Calculated properties

- non-crystalline InGaZnO4 formed by cooling at 3 kelvin per picosecond, Zn atom (bonded to 4 O; 3.87 Å from the defect) at an O vacancy (charge 0; the missing O was bonded to 1 Ga and 2 Zn; nearest metals Ga at 1.4 Å, Zn at 1.8 Å, Zn at 1.9 Å, Ga at 2.9 Å and Ga at 3.0 Å): HSE06 on r2SCAN geometries (remark: such values missed their lab check; a learned potential made the glass) QCC C_Q for Zn-67 26.3 MHz
- unsupported 6-cation-layer (100) slab cleaved from ferroelectric o-ZrO2 (Pca21), polar axis along c, each face with 1 × (2 N substituted for 3 O) per 26 Å² surface cell: HSE06 on r2SCAN+rVV10 geometries (remark: not checked against measurements) specific surface energy (mean of both faces, relative to the crystal and free NH3 and H2O at 0 K) 4.8 J/m², formation energy relative to bulk monoclinic P21/c and gas-phase NH3 and H2O at 0 K 1339.4 meV per cation, parent bulk phase energy with the monoclinic (P21/c) bulk set to zero 62.7 meV per cation, oxygen-to-nitrogen exchange reaction energy of the bare film with NH3, evolving H2O, per 3 O replaced by 2 N (negative when favoured) 5.454 eV, unsigned vacuum potential jump ΔV_vac between opposite faces 0.04 eV, ionization energy shift with respect to the bare film (referenced to the bulk band edge, average of both faces) -0.26 eV
- Ru [P63/mmc], in compression along [2-1-10], other stresses relaxed: DFT-r2SCAN (remark: past the first instability in r2SCAN) minimum phonon frequency over q-points commensurate with a small supercell at a compressive strain of 14% (excluding acoustic modes at Γ, imaginary given as negative) -1.88 THz, minimum phonon frequency over q-points commensurate with a small supercell at a compressive strain of 15.3% (excluding acoustic modes at Γ, imaginary given as negative) -3.06 THz
- the gas-phase dissociative electron attachment e⁻ + Co(CO)(NO)(PF3) → Co(CO)(PF3) + NO⁻: ωB97M-V//ωB97X-D3(BJ) (remark: not checked against measurements; the double hybrid and the other functionals disagree; spin-contaminated) 0 K thermochemical threshold energy 1.58 eV
- β-Si3N4(0001) with 6.0 NH2/nm² and 6.0 NH/nm², band of the rock of NH2 bonded to two Si (one mode per cell) at the reacting site before the step N-MoF5* + N2H4 → N-MoF4(NHNH2)* + HF (earlier: MoF6 binds at N-H and loses F as HF; one surface proton had also moved), lateral cell size 1.5 nm²: DFT-PBEsol (remark: not checked against measurements; less sure, as it couples to atoms that were held) out-of-plane IR intensity per cell 0.9 km/mol
- Si2H6(ads) → SiH3SiH2(ads) + H(ads) on Si-terminated Mo3Si(110): RPBE//rev-vdW-DF2 (remark: the barrier may be too low, as DFT didn't follow the whole path) E_TS relative to the gas-phase reactant -0.61 eV
- otherwise H-passivated (11-20) surface of 4H-SiC, band of the rock of SiH3 bonded to C (mixed with the motion of the slab's own bonds; the lower in wavenumber of 2 such; one mode per cell) at the reacting site after the step SiH4(g) → SiH3* + H* (at two bonded surface atoms (bare Si and bare C)), lateral cell size 1.1 nm²: DFT-PBEsol (remark: the product may have lower forms; less sure, as it couples to atoms that were held) harmonic frequency 569 cm⁻¹
- an O vacancy with added 2 F near the interface of amorphous Al2O3 on amorphous InGaZnO4, 5.1 Å into the amorphous Al2O3 from interface 1: HISS (remark: one site in one model; a nearby site is lower; a lower state of another sort isn't counted; a lower structure may be missing; not checked against measurements) passivation energy gain relative to 2 free F atoms (positive = bound), for the Fermi level at E_V in a-InGaZnO4 4.08 eV, E_bind(2 F) referenced to free atoms, positive for binding, at E_F = midgap of a-InGaZnO4 7.63 eV, −ΔE for the capture of 2 free F atoms, E_F at the CBM of a-InGaZnO4 11.18 eV